First-principles data

Compound; Space group; Method; Computed band gap [eV]
Ge5Si; P3m1; DFT (PBE); 0.34
Pb2SbTaO6; Pmm2; DFT (PBE); 0.67